Computed values

NdVO4 (I41/amd) by RPBE (remark: without LO-TO splitting) -> highest-frequency Γ mode without LO–TO splitting 843 1/cm; vs measured: highest zone-centre phonon 871 cm⁻¹ (zircon, single crystal, 298 K, A1g, highest Raman-active mode)